Simulation summary

Sr5La2Bi2MgAlO9 [Cmmm] by r2SCAN → net magnetic moment 0.00 μB per atom
K3O [P63/mcm] by r2SCAN+rVV10 → net magnetic moment 0.00 μB per atom
PKU-5 (Al4B6O15) by r2SCAN → density 2.80 g/cm³, energy above competing phases -6 meV/atom, cohesive energy 6.65 eV/atom
Sc2ZrN3 [Immm] by r2SCAN+rVV10 → bulk modulus 235 GPa
KNaS [Pnma] by GW (G₀W₀@r2SCAN) → calculated band gap 4.67 eV
Cs2BiSb [P2_12_12_1] by r2SCAN → formation energy -0.58 eV per atom
Li2MgTi4Pt4In4 [P-42m] by r2SCAN → calculated least direct gap 0.58 eV
PtSe [P4_2/mmc] by r2SCAN → lattice thermal conductivity along a at 300 K by the Boltzmann equation in r2SCAN 39.62 W/(m K), lattice thermal conductivity along b at 300 K by the Boltzmann equation in r2SCAN 39.62 W/(m K), lattice thermal conductivity along c at 300 K by the Boltzmann equation in r2SCAN 34.49 W/(m K), free path beyond which half of the heat is carried at 300 K by the Boltzmann equation in r2SCAN 180.0 nm, mean lattice thermal conductivity with one isotope of each element at 300 K by the Boltzmann equation in r2SCAN 38.91 W/(m K), share of the heat-carrying phonons' scattering that is by four-phonon collisions in r2SCAN at 300 K 9 %
Sc7SiS5(130) surface [Cmcm] by r2SCAN → work function 3.14 eV
ScSnS2 [R-3m] by r2SCAN+rVV10 → shear modulus 22 GPa, Young's modulus 60 GPa
MgSb2Se2S2 [Pnma] by r2SCAN → formation energy -0.65 eV per atom
Fe2Rh(211) surface [I4/mmm] by r2SCAN → work function 4.14 eV